First-principles data

Task: estimate the r²SCAN+rVV10 result for I-adsorbed Nb(110) (θ = 4.3 I/nm², initially adsorbate-free surface) (surface unit cell of 0.92 nm²).
Answer: mean Bader charge of added I bonded to 2 Nb -0.59 e and mean I-Nb bond length for added I bonded to 2 Nb 2.852 Å

Q: What does HSE06 hybrid DFT give for O interstitial near the Al2O3–Si(001) interface (0.7 Å into the Si from interface 2, the lower (001) face of Si against Al2O3, bonded to 2 Si at charge 0) (remark: one site in one model)?
A: The net magnetic moment (spin only) in charge state 0 is 0.00 Bohr magnetons, the d(O–Si), shortest bond of the O atom, q = 0 is 1.608 Å and the IAO-based partial atomic charge on O at total charge 0 is -0.90 e.